YInSe$_2$ (space group #166), share: 50 by r²SCAN0 with 50% exact exchange => r2SCAN0 band gap with 50% exact exchange 3.01 eV